Calculated properties

* Y₃Sb [#86]: r2SCAN+rVV10 average volume of yttrium atoms by Bader partitioning 25.5 Å³, average volume of antimony atoms by Bader partitioning 42.0 Å³